## Mg2CdZn2S5 (space group Imm2)
r²SCAN+D3(BJ)-ATM results
E_f: -1.3 eV/atom

## Cr2MoN3 (space group P-62c)
PBEsol results
remark: doubtful: it includes the strain energy of another functional's geometry
E_f: -0.8 eV/atom